r2SCAN+rVV10 run on bare (110)-oriented copper surface, Co atom (in C6H5CoO; bonded to 6 C, and to 4 Cu of the surface) of the adsorbed product of the step CoCp(CO)2 → Co(C5H5)(CO)* + CO*, coverage 0.93 per nm² (remark: the product may have lower forms) finished: length of the shortest cobalt–carbon bond = 1.76 Å, largest bonded Co–C distance = 2.18 Å, shortest Co–Cu bond length to the surface = 2.54 Å, largest Co(adsorbate)–Cu(surface) bond distance = 2.70 Å, vertical offset Δz from the highest non-H atom of the pre-adsorption surface = 1.5 Å
r2SCAN+rVV10 run on clean (110)-oriented RuAl surface, Co atom (bonded to 4 C and Co, and to 2 Al of the surface) of intact adsorbed dicobalt hexacarbonyl tert-butylacetylene, coverage 1.00 per nm² (remark: partly dissociated, with a bond stretched by over 18%; at best metastable, as a reacted form is lower) finished: length of the shortest cobalt–carbon bond = 1.75 Å, largest bonded Co–C distance = 2.22 Å, bonded Co–Co distance = 2.60 Å, shortest Co–Al bond length to the surface = 2.51 Å, largest Co(adsorbate)–Al(surface) bond distance = 2.62 Å, vertical offset Δz from the highest non-H atom of the pre-adsorption surface = 2.0 Å